chlorinated α-Al2O3(0001) surface with 5.1 terminal Cl/nm² and 5.1 bridging OH/nm², etch step *AlCl + *O + HF(g) + HF(g) → *AlCl-F + *O-H + HF(g) (HF splitting its H-F bond over AlCl and O, with a second HF as the proton's relay), 1.37 nm² cell
functional: r²SCAN+rVV10
remark: the saddle covers only a later part of the step
zero-point correction to the activation barrier (from the start of the path): -0.04 eV
zero-point vibrational energy (ZPVE) contribution to the transition state energy relative to isolated reactants: 0.16 eV

clean Si(001)-2×1, with one Ge atom just under the site, reaction AsH3(g) → AsH2* + H* (dissociative adsorption) at the two atoms of one dimer (bare Si and bare Si), 2.36 nm² cell
functional: r²SCAN+rVV10
change in activation energy on including ZPE, with the adsorbed state as the initial state: -0.08 eV
zero-point vibrational energy (ZPVE) correction to the TS energy, relative to the separated reactants: -0.01 eV
zero-point vibrational contribution to ΔE_ads in the pre-reaction state: 0.07 eV
ΔZPE of reaction (separated reactants → product): 0.07 eV

fluorinated β-Ga2O3(010), with 11.6 F per nm², ligand transfer F* + AlCl(CH3)2 → CH3* + AlFCl(CH3), which hands CH3 to a top Ga atom (originally bonded to 3 F and 2 O; already with 1 CH3 in place of as many F), 1.37 nm² cell
functional: r²SCAN+rVV10
remark: the surface is metastable, as it has a lower form
ZPE(TS) − ZPE(adsorbed state): 0.02 eV
ZPE correction to ETS (referenced to separated reactants): 0.09 eV
change in zero-point energy on adsorption, before reaction: 0.07 eV

clean Si(001)-(2×1) under +3.0% biaxial strain, reaction AsH3(g) → AsH2* + H* (dissociative adsorption) at the two atoms of one dimer (bare Si and bare Si), 2.51 nm² cell
functional: r²SCAN+rVV10
change in activation energy on including ZPE, with the adsorbed state as the initial state: -0.09 eV
zero-point vibrational energy (ZPVE) correction to the TS energy, relative to the separated reactants: -0.01 eV
zero-point vibrational contribution to ΔE_ads in the pre-reaction state: 0.08 eV
ΔZPE of reaction (separated reactants → product): 0.07 eV

otherwise H-terminated GaN(0001), reaction CH3* + H* → CH4(g) (recombinative desorption) at two neighbouring top atoms (In-CH3 and Ga-H), H on three top atoms in four, 1.05 nm² cell
functional: r²SCAN+rVV10
zero-point vibrational energy correction to the barrier height: -0.07 eV
zero-point vibrational contribution to the energy of reaction to the separated products: 0.03 eV

HfF4 surface with (100) orientation, ligand transfer F* + Si(CH3)4 → CH3* + SiF(CH3)3, which hands CH3 to a top Hf atom (originally bonded to 6 F), 1.52 nm² cell
functional: r²SCAN+rVV10
ZPE(TS) − ZPE(adsorbed state): -0.01 eV
ZPE correction to ETS (referenced to separated reactants): 0.00 eV
change in zero-point energy on adsorption, before reaction: 0.01 eV
ZPVE correction to ΔE_rxn (separated products relative to separated reactants): -0.05 eV

hydroxylated (001) surface of monoclinic HfO2, bearing 7.6 bridging OH groups per square nanometre, reaction O-H* + O-HfCl3* → (O)2HfCl2* + HCl (later ligand exchange; following O-H* + HfCl4 → O-HfCl3* + HCl; the grafted Hf is bonded to two O and one OH of the surface; one surface proton has also moved), 1.06 nm² cell
functional: r²SCAN+rVV10
remark: the saddle may be that of another motion
zero-point vibrational energy correction to the barrier height: -0.08 eV

4H-polytype SiC, (000-1) surface with bilayer steps, remaining dangling bonds terminated by H, reaction C2H4(g) → C2H4* (addition to dangling bonds; one C atom bonds to each site) at an atom of a step's edge and a top atom bonded to it (bare Si and bare C), 2.62 nm² cell
functional: r²SCAN+rVV10
change in activation energy on including ZPE, with the adsorbed state as the initial state: 0.01 eV
zero-point vibrational energy (ZPVE) correction to the TS energy, relative to the separated reactants: 0.06 eV
zero-point vibrational contribution to ΔE_ads in the pre-reaction state: 0.05 eV
ΔZPE of reaction (separated reactants → product): 0.15 eV

Ge(110)-H surface, reaction PH3(g) + H* → PH2* + H2(g) (exchange with a surface group; the two bonds swap partners) at a surface Ge atom, 1.36 nm² cell
functional: r²SCAN+rVV10
change in activation energy on including ZPE, with the adsorbed state as the initial state: -0.08 eV
zero-point vibrational energy (ZPVE) correction to the TS energy, relative to the separated reactants: -0.05 eV
zero-point vibrational contribution to ΔE_ads in the pre-reaction state: 0.03 eV
ZPE(separated products) − ZPE(separated reactants): -0.09 eV

non-crystalline SiO2 with 4.1 surface OH per nm², reaction O-H* + O-WCl4* → (O)2WCl3* + HCl (later ligand exchange; following O-H* + WCl5 → O-WCl4* + HCl; the grafted W is bonded to one O and one OH of the surface), 1.45 nm² cell
functional: r²SCAN+rVV10
remark: one patch of a glass that a learned potential made
zero-point vibrational energy correction to the barrier height: -0.14 eV
zero-point vibrational contribution to the energy of reaction to the separated products: -0.17 eV

MoO3(010) (α phase, bare surface), ligand transfer O* + COF2 → O-COF* + F*, which hands F to a top Mo atom (originally bonded to 6 O), 1.29 nm² cell
functional: r²SCAN+rVV10
remark: the slab may be too thin
ZPE(TS) − ZPE(adsorbed state): -0.03 eV
ZPE correction to ETS (referenced to separated reactants): -0.01 eV
change in zero-point energy on adsorption, before reaction: 0.03 eV
ΔZPE of reaction (separated reactants → product): 0.04 eV

amorphous InGaZnO4 with 6.9 OH per nm², reaction O-H* + O-Mg(C5H5)* → (O)2Mg* + CpH (later ligand exchange; following O-H* + MgCp2 → O-Mg(C5H5)* + CpH; the grafted Mg is bonded to one O and one OH of the surface), 1.16 nm² cell
functional: r²SCAN+rVV10
remark: one patch of a glass that a learned potential made
zero-point vibrational energy correction to the barrier height: -0.12 eV